InCu₂Rh (P4/mmm, tetragonal), +2.4% axial strain in the [001] direction | hybrid DFT (HSE06) | minimum optical phonon frequency ω_min at the Γ point (imaginary modes negative): 118.1 cm⁻¹
PbMgCs₂Te₄ (I-42m, tetragonal) | r2SCAN+rVV10 | cell volume per atom: 39.1 Å3/atom
MgTiO₃ (magnesium titanate) (Cmcm, orthorhombic) | hybrid DFT (HSE06) | theoretical bandgap: 3.61 eV; vs measured: MgTiO3 (geikielite, R-3): band gap 3.7 eV
ordered InP₀.₆As₀.₄ (R3m, rhombohedral) | DFT (PBEsol) | Voigt–Reuss–Hill shear modulus: 29.61 GPa | isotropic Young's modulus in the Voigt–Reuss–Hill (VRH) scheme: 76.58 GPa | C11: 107.6 GPa | C12: 42.29 GPa | C13: 35.27 GPa | C33: 115.0 GPa
MgPdPtZr (F-43m, cubic) | DFT (PBEsol) | C44: 59.98 GPa | Drude ħω_p (rms average over x, y and z): 5.380 eV | (ρλ)_avg over directions: 9.497 10⁻¹⁶ Ω m² | Poisson's ratio (Voigt–Reuss–Hill average): 0.381 | polycrystalline longitudinal sound velocity: 4.449 km s⁻¹ | polycrystalline transverse sound velocity: 1.952 km s⁻¹
MgSrO₂ (P3₁21, trigonal) | MACE-MPA-0 (machine-learned potential) | bulk modulus: 83 GPa
In₂MgSiO₆ (R-3, rhombohedral) | hybrid DFT (HSE06) | theoretical Eg (direct): 3.863 eV
BaPbO₃ (barium metaplumbate) (C2/m, monoclinic) | DFT (r2SCAN) | volumetric mass density: 7.351 g/cm^3 | mean distance to the closest neighbouring atom: 2.225 Å | lattice parameter a: 11.94 Å | b lattice parameter: 4.224 Å | c-axis length: 7.068 Å | lattice parameter β (conventional cell): 95.84 degrees; vs measured: BaPbO3 (perovskite type): density 8.352 g/cm³ (X-ray cell volume)
Pd₅Mn (P4/mmm, tetragonal) | DFT (PBEsol) (remark: not the ground state) | magnetic moment per atom: 0.66 μ_B/atom
ordered CuIn₀.₅Ga₀.₅Se₂ (I-42m, tetragonal) | hybrid DFT (HSE06) | theoretical bandgap: 0.83 eV
YScPdCu (F-43m) | SevenNet-0 (machine-learned potential) | minimum optical phonon frequency ω_min at the Γ point (imaginary modes negative): 63.36 cm⁻¹
Cu₂BaP₂ (I4/mmm, tetragonal) | DFT (PBEsol) (remark: without LO-TO splitting) | highest Γ-point phonon frequency: 291 cm⁻¹
HgCd₅Se₄Te₂ (P3m1, trigonal), +4.5% axial strain in the [11-20] direction | hybrid DFT (HSE06) | theoretical Eg (direct): 0.453 eV | strain energy per atom: 7.909 meV atom⁻¹ | σ (uniaxial, tension positive): 1.796 GPa
InGa2AsSb2 (P3m1), -3% biaxial strain in the (10-10) plane | hybrid DFT (HSE06) (remark: without LO-TO splitting) | highest Γ-point phonon frequency: 236 cm⁻¹
ordered Cd₀.₂Zn₀.₈Se₀.₈Te₀.₂ (Imm2, orthorhombic) | DFT (r2SCAN) | ΔEf: -0.75 eV/atom
GaInAlBAs₄ (Pm, monoclinic) | HSEsol | cell volume per atom: 21.1 Å3/atom